First-principles data

r2SCAN+rVV10 run on low-cristobalite SiO2(101) (single-silanol coverage: 4.9 nm⁻²), band of the Si-O stretch of OH bonded to Hf and Si (one mode per cell) at the reacting site before the step O-Hf(OMe)3* + H2S → O-Hf(OMe)2(SH)* + MeOH (earlier: Hf(OMe)4 monomer binds at O-H and loses OMe as MeOH), slab model with a cell area of 1.6 nm² (remark: such values missed their lab check in r2SCAN+rVV10) finished: harmonic wavenumber = 853 cm-1, harmonic wavenumber with D in place of H = 858 cm-1
r2SCAN run on Si (#227), Re substituting for Si at an undissociated 60° dislocation, Burgers vector 1/2⟨110⟩, line along ⟨110⟩, glide plane (111), core structure: glide set, with a 5/7 ring and its core atoms paired along the line, one defect per 15.4 Å of line (remark: this method missed its lab check) finished: binding energy to the dislocation (positive if they attract, charge 0) = 1.04 eV
r2SCAN+rVV10 run on hydroxylated monoclinic HfO2(-111) surface (2.3 terminal OH/nm², 2.3 bridging OH/nm²), C atom (in C12H29N3Ta; bonded to 2 H, N and C; one of 4 alike) of the adsorbed product of the step O-H* + Ta(NtBu)(NEt2)3 → O-Ta(NtBu)(NEt2)2* + HNEt2, adsorbed at a surface density of 0.76 × 10¹⁴ per cm² (remark: the product may have lower forms) finished: bond length C-H = 1.09 Å, bond length C-N = 1.48 Å, bond length C-C = 1.52 Å, height above the adsorbate-free surface's top heavy atom = 1.5 Å
transition-state theory with Eckart tunneling on ωB97M-V//ωB97X-D3(BJ) run on gas-phase formation of Ga(CH3O)3 and CH4 from Ga(CH3O)2(CH3) and CH3OH by protonolysis (remark: this method missed its lab check on rates) finished: log10 of the reaction probability per collision (100 °C, high-pressure limit) = -14.4, log10 of the reaction probability per collision (200 °C, high-pressure limit) = -12.6, log10 of the reaction probability per collision (300 °C, high-pressure limit) = -11.4, log10 of the reaction probability per collision (400 °C, high-pressure limit) = -10.5
r2SCAN+rVV10 run on P21/c Hf0.25Zr0.75O2 with 6.25% of the cations replaced by Mg, charge-balanced by O vacancies at 3.12% site concentration, σ = 0, single SQS configuration, Zr23Hf7Mg2O62 (remark: not checked against measurements) finished: Hill bulk modulus = 200 GPa, Hill shear modulus = 91 GPa
LC-ωPBE run on •N=Si2 center near the interface of Si2N2O on Si(001), 4.7 Å into the amorphous Si2N2O from interface 2, total charge 0, reaction: N• + H2 → N-H + H (remark: one path at one site in one model; the released atom ends up bonded, not free; not checked against measurements) finished: energy of the final state relative to the neutral dangling bond alone and H2 in the gas = -0.32 eV
LAK on r2SCAN geometries run on amorphous In-Ga-O with In:Ga = 1:2, O atom (bonded to 2 In and 2 Ga; to 1 In and 2 Ga without the defect; 3.24 Å from the defect) at an O vacancy (charge 0; the missing O was bonded to 2 In and 1 Ga; nearest metals Ga at 1.6 Å, In at 1.7 Å, In at 2.7 Å, In at 2.9 Å and Ga at 3.4 Å) (remark: such values missed their lab check; a learned potential made the glass; the sign means little, as η is near 1) finished: quadrupole coupling C_Q of ¹⁷O = -2.91 MHz
r2SCAN run on rhombohedral AlLaO3 (#167), calcium–silicon defect pair (Ca_La–Si_Al), charge 0, atom: Ca with 12 O at 2.49 to 2.88 Å, part of the defect finished: Bader charge of Ca (ground state) = 1.62 e
HSE06 run on bixbyite In2O3 (Ia-3), C on O's site next to Ge on In's site, in its lowest form at each charge (remark: not checked against measurements) finished: slope of the formation energy with tensile biaxial strain in the (001) plane (charge +3, Fermi level at the valence band top, minimum over orientations) = -139 meV/%, slope of the formation energy with tensile biaxial strain in the (001) plane (charge +3, Fermi level at the valence band top, maximum over orientations) = -74 meV/%, slope of the formation energy with tensile strain under uniaxial stress along [110] (charge +3, Fermi level at the valence band top, minimum over orientations) = -135 meV/%, slope of the formation energy with tensile strain under uniaxial stress along [110] (charge +3, Fermi level at the valence band top, maximum over orientations) = 85 meV/%
ωB97M(2) with measured sublimation enthalpies and rev-vdW-DF2's formation energy of the solid run on the reaction TiCpCl3(g) + 7/2 SiHCl3(g) + 6 H2(g) → TiSi2(s) + 3/2 SiCl2(g) + 5/2 C2H4(g) + 21/2 HCl(g) (remark: the same calculation in ωB97M-V missed its lab check) finished: reaction enthalpy at 298 K = 10.70 eV
r2SCAN-D4/SMD//B3LYP-D4 run on Si–Ge bond cleavage in Si(GeH3)(OH)2-GeH3 (a cluster model of SiGe) by HF in aqueous solution, 2 added explicit waters, c(etchant) = 1 mol/L, along the associative path (remark: this method missed its lab check; ωB97M-V's barriers for Ge and SiGe are far above those from measured etch rates) finished: Gibbs energy barrier at 25 °C (largest rise from the reactants or any minimum reached first) = 56.7 kJ/mol, log10 of the Eyring rate per bond in s⁻¹ (25 °C, 1 mol/L of etchant) = 2.9
HSE06 run on wurtzite AlN, carbon–gallium defect pair (C_N–Ga_Al), charge +1, spin 1, about C1 symmetry, nucleus: Ga with 3 N at 1.90 to 1.94 Å and 1 C at 2.00 Å, part of the defect, 2.0 Å from the atom with the most spin finished: quadrupole coupling eQVzz/h of ⁶⁹Ga = -15.0 MHz, field-gradient asymmetry η = 0.69, net spin on the atom (in its Voronoi cell) = 0.024 electrons, net s spin on the atom (in its PAW sphere) = -0.008 electrons, net p spin on the atom (in its PAW sphere) = 0.014 electrons, net d spin on the atom (in its PAW sphere) = 0.023 electrons
HSE06 on r2SCAN geometries run on borosilicate glass with four B for every 15 Si, containing one interstitial Rh atom, averaged over cells with only the lowest-energy site of each counted (remark: not checked against measurements; the glass is a bond-switching model; inside a band) finished: transition level above valence band (+3/+2) = -0.79 eV
r2SCAN run on 4H-SiC (P63mc), B on Si's site next to Mg on Si's site, 4H polytype, charge 0, C1 symmetry, local vibrational mode: the highest of 3, mostly of atoms other than the defect's B, in a phonon gap (remark: the ground state's spin is unsure) finished: share of the mode's kinetic energy (on a C 1.76 Å from the defect's B) = 0.33, share of the mode's kinetic energy (on a C 1.75 Å from the defect's B) = 0.23, share of the mode's kinetic energy (on the defect's B) = 0.09, share of the mode's kinetic energy (on a C 1.79 Å from the defect's B) = 0.05
PBEsol ΔSCF on r2SCAN+rVV10 geometries run on clean GaN(10-10), F atom (bonded to Ga of the surface; F-surface Ga 1.78 Å) of reacted SF6 (split into F3S (on N), F (on N) and 2 × F (on Ga)), adsorbed at a surface density of 1.01 × 10¹⁴ per cm² (remark: its lab check passed, but had no case like this; other products may be lower) finished: core-level F 1s binding energy (from the vacuum level of the adsorbate-free surface, calibrated to one measured line) = 688.73 eV
r2SCAN run on InP (#216), Be_i at the P-terminated core of the 30° Shockley partial, Burgers vector 1/6⟨112⟩, line along ⟨110⟩, glide plane (111), core structure: glide set, with its core atoms paired along the line, one defect per 16.7 Å of line (remark: this method missed its lab check in Si) finished: binding energy to the dislocation (positive if they attract, Fermi level 0.49 eV above the valence band) = 1.67 eV, binding energy to the dislocation (positive if they attract, Fermi level 0.99 eV above the valence band) = 2.67 eV
ωB97M-V//ωB97X-D3(BJ) run on intermediate in the gas-phase ligand-exchange reaction Mo(CH3)3F3 + Al(CH3)3 → Mo(CH3)4F2 + Al(CH3)2F, in the singlet state, with the new bonds and those yet to be cleaved (remark: not checked against measurements) finished: enthalpy at 298 K relative to the separated reactants = -88.9 kJ/mol
B3LYP-D4/C-PCM with 12 explicit outer waters run on dication [Zr(C6H5O)(OH)(H2O)6]²⁺ in water, dodecahedral, singlet, ligand bound by 1 phenolic O; ligand, in any protonation state: phenolate finished: mean bond length from Zr to the ligand's phenolic O = 2.043 Å, mean bond length from Zr to hydroxide = 2.059 Å, mean bond length from Zr to water = 2.308 Å, number of hydrogen bonds donated to the outer waters = 11, number of hydrogen bonds accepted from the outer waters = 3
harmonic transition-state theory on r2SCAN+rVV10//rev-vdW-DF2 run on H elimination from adsorbed SiH3CH3 to adsorbed SiH2CH3 on Si-terminated PtSi(011) (lattice axes b < a < c) carrying 15.8 preadsorbed Si/nm², periodic surface cell of 1.58 square nanometres (remark: the same calculation in rev-vdW-DF2 missed its lab check on clean surfaces' barriers; the surface itself rearranges; the layer rearranges into a lower form than its reference; an adsorbed state may be short-lived; the search may have missed a lower arrangement of the layer) finished: log10 of the backward rate constant in s⁻¹ (300 °C, per site at unit coverages) = -3.6
RPBE run on O-vacancy defect near the interface of an amorphous Y2O3 film on amorphous SiO2, 1.3 Å into the amorphous Y2O3 from interface 1, total charge 0, reaction: among the atoms of the O vacancy + H2, a step that breaks Y-O, Y-H, Y-O and Y-H and forms Y-H, Y-O, Y-H and Y-H (remark: one path at one site in one model; a more direct path may be much lower; an end point may not be fully relaxed; more than one step, with one saddle converged; not checked against measurements) finished: energy of the transition state relative to the neutral site alone and H2 in the gas = -0.10 eV
RPBE//rev-vdW-DF2 run on reaction SiH3CH3* → CH3* + SiH3* on Si-terminated tetragonal WSi2(112) precovered with 4.0 N(CH3)2 per nm², periodic surface cell of 1.24 square nanometres (remark: the barrier may be too low, as DFT didn't follow the whole path; the reactant is unbound in this method, so this means little) finished: activation barrier from the adsorbed reactant = 2.16 eV
r2SCAN run on rutile GeO2, mercury at the germanium position (Hg_Ge), spin state with total moment 1 μB for defect charge +1 and 2 μB for defect charge 0 (remark: one charge would lose its carrier to a band) finished: mass-weighted displacement ΔQ between the charge states (+1/0) = 1.01 amu^½ Å, largest displacement of an atom between the charge states (+1/0) = 0.08 Å
ωB97M-V//ωB97X-D3(BJ) run on gas-phase dissociation S(NMe2)2⁻ (in loosely held pieces) → S(NMe2) + NMe2⁻ (remark: not checked against measurements; the ion is at best metastable) finished: dissociation energy at 0 K = 1.15 eV
r2SCAN ΔSCF on r2SCAN+rVV10 geometries run on bare monoclinic-phase ZrO2 (-111) substrate, C atom (bonded to 3 H and C) of intact adsorbed BuSH, adsorbed at a surface density of 0.75 × 10¹⁴ per cm² (remark: its lab check passed, but had no case like this; at best metastable, as a reacted form is lower) finished: core-level C 1s binding energy (from the vacuum level of the adsorbate-free surface, calibrated to one measured line) = 289.71 eV